Simulation summary

Ti4IrZn3 (#123); GGA-PBEsol; energy of formation -0.37 eV/atom
ordered ZnS0.75Se0.25 (#25); r²SCAN; energy of formation -0.95 eV/atom